compound; symmetry; case; method; remark; calculated E_gap [eV]; experiment
CaRuP; -; (100) film, roughly 12 angstroms thick, using the ordered phase's crystallographic axes, outermost calcium atoms replaced by strontium; HSE12; -; 0.00; -
AuZn(001) slab; P213; film thickness 10.0 Å; HISS+SOC; -; 0.00; bulk AuZn (CsCl type, Pm-3m): band gap = 0 eV (a metal, no gap)
ytterbium dibromide(010) slab; Pbca; film thickness 13.5 Å; HSE06; doubtful; 3.19; -
Hf5VRu4; P4/mmm; -; HSE06; "not the ground state; doubtful"; 0.00; -
ordered Ta0.5Nb0.5Se0.25S2.75; Pm; -; N12-SX; -; 0.37; -
CsCl2; C2/m; (010) surface, 11.8 Å film; HSE06; -; 2.59; -
La4RhPd; P4/mcc; (101) surface, 4.7 Å film; r2SCAN; -; 0.00; -
Mn4FeRu3Ni4Ga4; P-43m; -; HSE06; -; 0.00; -
ordered Ru2Ta0.5Nb1.5C3; P1; -; HSEsol; -; 0.00; -
Mg2VI6; P-31m; sheet, 2 monolayers; HSE06+D3; -; 3.96; -
NiCuSb2; P-3m1; -; PBEsol; -; 0.00; -
Mn3Sb; -; (111) film, ≈9 Å thick, Mn → Rh substitution at the outermost Mn sites; HSE06; -; 0.00; -
Y4Ru2Ag; R-3m; (0001) surface, 7.7 Å film; HSE06; -; 0.00; -
vanadium(III) oxyfluoride; P41212; -; HSE12; -; 3.32; -
Ni4InSn6(001) slab; I-42m; film thickness 4.7 Å; HSE06; -; 0.00; -
Nb6Mo(100) slab; C2/m; film thickness 15.3 Å; SOGGA; -; 0.00; -
ordered W0.5Mo0.5GeSi(110) slab; P4/mmm; film thickness 6.9 Å; PBEsol+DMFT; -; 0.00; -
AgInBi(001) slab; Immm; film thickness 5.9 Å; HSE06; -; 0.00; -
Ba4SbTe2Cl(100) slab; I4/mmm; film thickness 10.3 Å; HSE06; -; 1.29; -
MoRu2Co(11-20) slab; P-6m2; film thickness 5.4 Å; r2SCAN; -; 0.00; -
Ga4TeSeS2; Pm; sheet, 3 layers; HSE06+D3; -; 1.88; -
Pd4Cu; I4/mmm; (110) surface, 3.9 Å film; BEEF-vdW; -; 0.00; -
1T-hafnium(IV) selenide; -; sheet, 2 monolayers; PBE0@PBE; -; 2.03; HfSe2 (P-3m1): band gap = 1.13 eV (n-type)
UAs; Pm-3m; -; HSEsol; -; 0.00; UAs (Fm-3m): band gap = 0 eV (a metal, no gap)